## GaIr2 (Pnma)
r²SCAN results
net magnetization: 0.00 Bohr magnetons per atom

## U8HgSr7Ba16O48 (I4/mmm)
r²SCAN results
net magnetization: 0.00 Bohr magnetons per atom

## Zr3HfC4 (Pm-3m)
GGA-PBEsol results
net magnetization: 0.00 Bohr magnetons per atom

## Mg15BAsS15 (R3m)
r2SCANh results
net magnetization: 0.00 Bohr magnetons per atom